Simulation summary

Crystal & Space group & Method & Computed energy band gap [eV] \\
\hline
Na$_{2}$HgCdBr$_{6}$ & R3 & r2SCAN+rVV10 & 1.87 \\
Ba6Ti2Nb10Si8O51 & P1 & HSE & 4.32 \\